First-principles data

platinum nickel silicide PtNiSi2 (Pmn2_1, #31), cell parameters taken from PtPdSi2
functional: DFT-PBEsol
mean nearest-neighbor separation: 2.402 Å
mean bond length between the Ni site and its 10 nearest neighbours: 2.654 Å

scandium gallium aluminum nitride ScGaAl2N4 (P3m1, #156), +1.5% equibiaxial strain in (0001)
functional: DFT-PBEsol
theoretical minimum direct energy gap: 3.066 eV

TiNbC2 (P4/mmm)
functional: DFT-PBEsol
D_calc: 6.517 g cm⁻³
mean nearest-neighbor separation: 2.187 Å
a-axis length: 3.099 Å
c-axis length: 4.373 Å
mean bond length between the Ti site and its 6 nearest neighbours: 2.190 Å

lead tin oxide PbSnO2, two-dimensional (2D) nanosheet, uniaxial strain ε_xx = -1.5%, x ∥ shortest lattice vector
functional: DFT-r2SCAN
remark: doubtful
electron affinity χ: 3.11 eV

cadmium mercury telluride Cd4HgTe5 (I-4, #82), +2% equibiaxial strain in (001)
functional: Stillinger-Weber (force field)
strain energy: 4.917 meV per atom
⟨σ_∥⟩ (tension positive): 1.136 GPa

Fe-Ga compound FeGa3 (P4_2/mnm, #136), +3% equibiaxial strain in (001)
functional: DFT-PBE
hole effective mass (harmonic mean over directions): 0.620 m0
strain energy: 14.40 meV per atom
⟨σ_∥⟩ (tension positive): 4.761 GPa

Si3Sb4 (P6_3/m, #176)
functional: PET-OMat-S (machine-learned potential)
E_form: 0.39 eV atom⁻¹

β-Ge3N4 (P6_3/m, #176), P63 before optimization
functional: DFT-PBEsol
V/N: 12.4 A^3/atom